DFT results

Q: What does HSE06 give for Cl on O's site next to interstitial O in α-Al2O3 (R-3c) (charge 0, spin 1/2, about C1 symmetry, nucleus: Al with 7 O at 1.86 to 2.17 Å, 1.86 Å from the atom with the most spin) (remark: this charge is never the stable one; the isotropic part lacks core polarization)?
A: The principal ²⁷Al hyperfine value (smallest in size) is -31.2 MHz, the principal ²⁷Al hyperfine value (middle in size) is -32.8 MHz and the principal ²⁷Al hyperfine value (largest in size) is -34.4 MHz.

Task: estimate the HSE06 result for the Al–Ag complex (Al_Zn–Ag_Zn) in B4 ZnO (charge +1, spin 1/2, about C1 symmetry, nucleus: Al with 4 O at 1.75 to 1.79 Å, part of the defect, 3.46 Å from the atom with the most spin) (remark: the isotropic part lacks core polarization).
Answer: principal ²⁷Al hyperfine value (smallest in size) -0.29 MHz, principal ²⁷Al hyperfine value (middle in size) -0.35 MHz and principal ²⁷Al hyperfine value (largest in size) 0.59 MHz

Q: What does HSE06 give for B on Al's site next to Li on Al's site in wurtzite AlN (P63mc) (charge -1, spin 1/2, about C1 symmetry, nucleus: Al with 4 N at 1.86 to 1.96 Å, 1.96 Å from the atom with the most spin) (remark: the isotropic part lacks core polarization)?
A: The principal ²⁷Al hyperfine value (smallest in size) is -21.7 MHz, the principal ²⁷Al hyperfine value (middle in size) is -24.4 MHz and the principal ²⁷Al hyperfine value (largest in size) is -25.2 MHz.

Task: estimate the HSE06 result for the F–Al complex (F_O–Al_Ge) in hexagonal GeO2 (charge -1, spin 1/2, about C1 symmetry, nucleus: Al with 3 O at 1.72 to 1.74 Å and 1 F at 1.73 Å, part of the defect, 3.28 Å from the atom with the most spin) (remark: this charge is never the stable one; the isotropic part lacks core polarization).
Answer: principal ²⁷Al hyperfine value (smallest in size) 0.10 MHz, principal ²⁷Al hyperfine value (middle in size) -0.38 MHz and principal ²⁷Al hyperfine value (largest in size) 1.81 MHz

Task: estimate the HSE06 result for the N–Al complex (N_O–Al_Ti) in anatase TiO2 (I4_1/amd, #141) (charge +1, spin 1/2, about Cs symmetry, nucleus: Al with 4 O at 1.77 to 1.89 Å and 1 N at 1.88 Å, part of the defect, 1.88 Å from the atom with the most spin) (remark: the isotropic part lacks core polarization).
Answer: principal ²⁷Al hyperfine value (smallest in size) -21.6 MHz, principal ²⁷Al hyperfine value (middle in size) -23.5 MHz and principal ²⁷Al hyperfine value (largest in size) -24.3 MHz